## Pt2Te3 [C2/m], Mg substituting for Pt (next to 3 Pt and 3 Te), 1 in 12
vdW-DF-cx results
density of states within about 0.4 eV of the Fermi level: 0.376 states/eV per atom

## Bi4Sc5Se(001) slab [I4/mmm], 14.6 Å slab
HSE06 results
remark: doubtful
work function: 3.83 eV

## ScPtIn2 [Cmcm], (001) surface, 15.1 Å film
r²SCAN+SOC results
work function: 4.06 eV

## Cd2SeTe(110) slab [Pmc21], 11.5 Å slab
r²SCAN+rVV10 results
electron affinity: 4.18 eV